Calculated properties

Cl on a Cu site at the Σ5 (310)[001] symmetric tilt grain boundary of θ-phase CuAl2, solute coverage of one atom per 0.91 nm²
functional: PBEsol
remark: not checked against measurements
Rice-Wang strengthening energy per solute atom (positive = strengthening, negative = embrittling), solute in its most stable site on either fracture surface: -3.04 eV

Σ5 (210)[001] symmetric tilt CSL boundary in L1₂ Al3Sc with Al substituted by Si, solute coverage of one atom per 1.12 nm²
functional: PBEsol
remark: not checked against measurements
change in ideal work of separation per segregant atom, Rice-Wang thermodynamic model, segregant remaining at its as-fractured site (negative if embrittling): 0.00 eV